Computed values

Within HSE, Ir incorporated on the Ga sublattice (Ir_Ga) in α-gallium(III) nitride (charge +1, spin 1/2, about Cs symmetry, nucleus: Ga with 4 N at 1.94 to 1.99 Å, 3.25 Å from the atom with the most spin, mean of 2 alike) is found to have a quadrupole coupling eQVzz/h of ⁶⁹Ga of 12.6 MHz, a field-gradient asymmetry η of 0.17, a net spin on the atom (in its Voronoi cell) of 0.009 electrons, a net s spin on the atom (in its PAW sphere) of 0.002 electrons, a net p spin on the atom (in its PAW sphere) of 0.004 electrons and a net d spin on the atom (in its PAW sphere) of 0.003 electrons.
F on O's site next to Ti on Ga's site in beta-Ga2O3 (C2/m) (charge +1, spin 1/2, on the O site with 3 Ga at a mean 1.91 Å and the Ga site with 6 O at a mean 2.00 Å, about C1 symmetry, nucleus: Ga with 4 O at 1.83 to 1.88 Å, 3.45 Å from the atom with the most spin) was studied in PBEsol on HSE06 geometries, where its quadrupole coupling eQVzz/h of ⁶⁹Ga equals 18.7 MHz and its net spin on the atom (in its Voronoi cell) equals 0.002 electrons.
Within PBEsol on HSE06 geometries, the Li-F pair (Li_Zn–F_i) in InGaZnO4 (IGZO) (P2/m) (Ga and Zn ordered in rows, charge +1, spin 3/2, about C1 symmetry, nucleus: Ga with 5 O at 1.85 to 2.07 Å, 4.31 Å from the atom with the most spin) is found to have a quadrupole coupling eQVzz/h of ⁶⁹Ga of 10.3 MHz and a net spin on the atom (in its Voronoi cell) of -0.007 electrons.